First-principles data

HfN4VZr2 (C2, #5), spins ferromagnetic by r2SCAN -> unit-cell parameter a 6.417 Å, cell length b 12.64 Å, lattice parameter c 5.527 Å, ρ 8.506 g/cm^3, average nearest-neighbor distance ⟨d_NN⟩ 2.222 Å, interaxial angle β in the conventional cell 125.4 deg
CN5O2Rb (Cc, #9) by HSE06 -> unit-cell parameter a 12.02 Å, cell length b 5.337 Å, lattice parameter c 8.976 Å, ρ 2.309 g/cm^3, average nearest-neighbor distance ⟨d_NN⟩ 1.473 Å, interaxial angle β in the conventional cell 94.82 deg